PBE gives a sheet of WReO6 (+4.8% biaxial strain in its plane) a nearest-neighbor distance averaged over all atoms of 1.844 angstrom, a vertical distance between the top and bottom atoms of 6.140 angstrom, a shortest bond length from W to its first coordination sphere of 1.690 angstrom and a first-shell W bond distance (max.) of 2.033 angstrom.

PBEsol predicts that Ga2Al2N3As (Cm) (+2% biaxial strain in the (010) plane) has a DOS near E<sub>F</sub> (about ±0.2 eV) of 0.079 states/eV per atom.

PBEsol gives cubic dirubidium selenide (at 1 GPa) a theoretical electronic band gap of 1.90 eV.

LDA gives MgCd<sub>2</sub>ZnO<sub>4</sub> (P3m1) a theoretical smallest valence-to-conduction band gap at the same k-point of 0.335 eV.